Calculated properties

Task: estimate the GGA-PBEsol result for an ultrathin sheet of Sn2Ge2Se3S5.
Answer: avg. NN distance rNN 2.483 Å, separation of the outermost nuclei along the surface normal 3.126 Å, lattice parameter a 7.172 Å, lattice constant b 12.43 Å, average nearest-neighbor distance around Se (CN = 3) 2.596 Å and average nearest-neighbor distance around S (CN = 3) 2.509 Å

Q: What does GGA-PBEsol give for the (0 0 1) facet of pyrite-type SiP2 (5.7-Å-thick slab)?
A: The avg. NN distance rNN is 2.234 Å, the geometric slab thickness excluding atomic radii is 4.447 Å and the minimum interatomic distance is 2.201 Å.

Q: What does GGA-PBEsol give for the (0 1 0) facet of orthorhombic PbCsBr3 (6.8-Å-thick slab)?
A: The avg. NN distance rNN is 2.986 Å, the geometric slab thickness excluding atomic radii is 7.117 Å and the minimum interatomic distance is 2.794 Å.

Task: estimate the GGA-PBEsol result for the (010) surface of InGa2P3 (Imm2) (11.8 Å film).
Answer: avg. NN distance rNN 2.368 Å, geometric slab thickness excluding atomic radii 10.51 Å and minimum interatomic distance 2.325 Å

Task: estimate the GGA-PBE result for the (11-20) facet of AlInPAs (R3m, No. 160) (6.2-Å-thick slab).
Answer: avg. NN distance rNN 2.453 Å, geometric slab thickness excluding atomic radii 4.884 Å and minimum interatomic distance 2.361 Å

Task: estimate the PBE+D3(BJ) result for an ultrathin sheet of SbGaSe2Te (C2/m, No. 12) (2 monolayers).
Answer: avg. NN distance rNN 2.596 Å, separation of the outermost nuclei along the surface normal 18.22 Å and mean layer spacing 10.54 Å

Q: What does GGA-PBE give for the (100) surface of CrTaO4 (Cmmm) (9.8 Å film)?
A: The avg. NN distance rNN is 1.925 Å, the geometric slab thickness excluding atomic radii is 8.918 Å and the minimum interatomic distance is 1.835 Å.

Task: estimate the GGA-PBE result for the (11-20) facet of CuCo (P-6m2, No. 187) (8.7-Å-thick slab).
Answer: avg. NN distance rNN 2.405 Å, geometric slab thickness excluding atomic radii 7.486 Å and minimum interatomic distance 2.310 Å

Task: estimate the GGA-PBEsol result for the (100) surface of Nb4V2C3N3 (C2/m) (4.6 Å film).
Answer: avg. NN distance rNN 2.030 Å, geometric slab thickness excluding atomic radii 3.123 Å and minimum interatomic distance 1.957 Å

Q: What does r²SCAN give for the (0 1 0) facet of orthorhombic AlAgO2 (3.4-Å-thick slab)?
A: The avg. NN distance rNN is 1.812 Å, the geometric slab thickness excluding atomic radii is 2.788 Å and the minimum interatomic distance is 1.701 Å.

Task: estimate the GGA-PBEsol result for the (11-20) facet of CrN (P-6m2, No. 187) (6.6-Å-thick slab) (remark: doubtful).
Answer: avg. NN distance rNN 1.935 Å, geometric slab thickness excluding atomic radii 5.225 Å and minimum interatomic distance 1.871 Å

Task: estimate the LDA result for the (0 1 0) facet of NiCoFe (Imm2, No. 44) (8.7-Å-thick slab).
Answer: avg. NN distance rNN 2.394 Å, geometric slab thickness excluding atomic radii 6.941 Å and minimum interatomic distance 2.390 Å

Task: estimate the r²SCAN result for the (11-20) facet of AlBN2 (P3m1, No. 156) (10.0-Å-thick slab).
Answer: avg. NN distance rNN 1.596 Å, geometric slab thickness excluding atomic radii 8.850 Å and minimum interatomic distance 1.438 Å

Task: estimate the r²SCAN result for the (110) surface of Ac (Fm-3m) (9.8 Å film).
Answer: avg. NN distance rNN 3.924 Å, geometric slab thickness excluding atomic radii 7.832 Å and minimum interatomic distance 3.916 Å

Q: What does GGA-PBEsol give for the (100) surface of α-cristobalite SiO2 (P41212) (7.6 Å film)?
A: The avg. NN distance rNN is 1.624 Å, the geometric slab thickness excluding atomic radii is 4.578 Å and the minimum interatomic distance is 1.618 Å.

Task: estimate the GGA-PBEsol result for the (10-10) facet of hcp Cd (5.1-Å-thick slab).
Answer: avg. NN distance rNN 2.926 Å, geometric slab thickness excluding atomic radii 2.732 Å and minimum interatomic distance 2.926 Å

Q: What does r²SCAN give for the (0 1 0) facet of Cd4S2SeTe (Cm, No. 8) (8.6-Å-thick slab)?
A: The avg. NN distance rNN is 2.554 Å, the geometric slab thickness excluding atomic radii is 7.612 Å and the minimum interatomic distance is 2.454 Å.

Task: estimate the GGA-PBEsol result for the (10-10) facet of wurtzite InP (P63mc, No. 186) (14.4-Å-thick slab).
Answer: avg. NN distance rNN 2.515 Å, geometric slab thickness excluding atomic radii 12.51 Å and minimum interatomic distance 2.445 Å

Task: estimate the GGA-PBEsol result for the (1 1 0) facet of rock salt SnSe (Fm-3m, No. 225) (10.5-Å-thick slab).
Answer: avg. NN distance rNN 2.863 Å, geometric slab thickness excluding atomic radii 8.147 Å and minimum interatomic distance 2.829 Å

Task: estimate the GGA-PBE result for the (110) surface of HfTiSi4 (F222) (8.5 Å film).
Answer: avg. NN distance rNN 2.540 Å, geometric slab thickness excluding atomic radii 7.723 Å and minimum interatomic distance 2.453 Å

Task: estimate the GGA-PBEsol result for the (0001) facet of 4H hexagonal Ag (11.7-Å-thick slab).
Answer: avg. NN distance rNN 2.851 Å, geometric slab thickness excluding atomic radii 9.277 Å and minimum interatomic distance 2.850 Å

Task: estimate the GGA-PBE result for the (1 0 1) facet of beta-HgCu2I4 (I-42m, No. 121) (5.6-Å-thick slab).
Answer: avg. NN distance rNN 2.574 Å, geometric slab thickness excluding atomic radii 4.450 Å and minimum interatomic distance 2.527 Å

Task: estimate the GGA-PBEsol result for the (11-20) surface of TiNbN2 (P-6m2) (4.4 Å film).
Answer: avg. NN distance rNN 2.026 Å, geometric slab thickness excluding atomic radii 2.775 Å and minimum interatomic distance 1.954 Å

Task: estimate the GGA-PBEsol result for the (0 1 0) facet of NiPtCo2Fe2 (Amm2, No. 38) (7.3-Å-thick slab).
Answer: avg. NN distance rNN 2.457 Å, geometric slab thickness excluding atomic radii 5.588 Å and minimum interatomic distance 2.408 Å